GaLu3O6 in Cmc21, at 12 GPa by DFT-LDA → calculated E_gap 3.41 eV
Au4Cr in C2/m by DFT (PBEsol) → calculated E_gap 0.00 eV
zinc-blende ZnSe by DD-r2SCANH → calculated E_gap 2.83 eV; vs lab value: band gap 2.67 eV (300 K, direct)
Sn2HfS5Se in Cm, ε_[001] = -3%, uniaxial by r2SCANh → calculated E_gap 1.44 eV